Calculations on Va_Mo^{0} in rhombohedral MoW7 in R-3m (in the molybdenum-rich limit, using a cell of 32 atoms) with PET-MAD-S 1.6 (machine-learned potential) yield a formation energy of 3.19 eV. With HSE06 hybrid DFT, we obtain for a film with its surfaces parallel to the (110) planes of BiSnGa (with a thickness of about 12 Å) (remark: doubtful) a work function of 4.04 eV.